Calculated properties

We ran r2SCAN meta-GGA on Mn diffusion along the coincidence interface of Cu(111) with Al-terminated wurtzite AlN(0001) (13:9 coincidence cell, rotation angle 13.9°, AlN strained by -2.2% and -2.2%) (remark: this method missed its lab check; an idealized interface) and found that its migration barrier of the pair of substitutional Mn and a vacancy on Cu sites (along [-101]) is 0.83 eV and its migration barrier of the pair of substitutional Mn and a vacancy on Cu sites (along [1-21]) is 0.83 eV.